First-principles data

Crystal & Symmetry & Theory & Formation enthalpy [eV per atom] \\
\hline
TaInOBr4 & C2, #5 & r2SCAN+rVV10 & -1.40 \\
Si12O23 & P1, #1 & r2SCAN meta-GGA & -2.94 \\
Fe2PtCu & P4/mmm & r2SCAN meta-GGA & -0.07 \\
BaNaC8 & P3m1, #156 & r2SCAN+rVV10 & -0.01 \\
Pd2Zr & I4/mmm, #139 & r2SCAN meta-GGA & -0.79 \\
C2ON2 & Cmc2_1, #36 & r2SCAN+rVV10 & 0.09 \\
MgDy2O2Cl4 & P-3m1, #164 & rev-vdW-DF2 & -2.90 \\
BeHf & Cmcm, #63 & r2SCAN meta-GGA & -0.10 \\